crystal  case  theory  normal component of the SiCl kinetic energy after 124.17 fs [eV]
H-terminated Si(111) (initially one H per surface Si) with 2.6 H atoms per nm² replaced by Cl  recoil ejection of SiCl from the surface, kick along the outward normal to the group SiCl as a whole, which has 3 Si-Si bonds to the surface and whose Si lies 2.08 Å below the highest atom, 1.15 nm² cell at 0 K, one trajectory after a recoil of 9.603 eV  r2SCAN molecular dynamics  0.83